First-principles data

When La4OsSi [C2/c] is calculated with r2SCAN meta-GGA, the bulk modulus B0 is 37 GPa.